rutile SnO₂ (No. 136), Ni substituting for Sn (NiSn), charge +1, spin 1/2, about C2v symmetry, nucleus: Sn with 6 O at 2.05 to 2.09 Å, 3.63 Å from the atom with the most spin, mean of 2 alike by PBEsol on HSE06 geometries (remark: the isotropic part lacks core polarization) -> ¹¹⁹Sn isotropic hyperfine parameter 32.7 MHz, anisotropic ¹¹⁹Sn hyperfine coupling constant b (A∥ = a + 2b) -0.24 MHz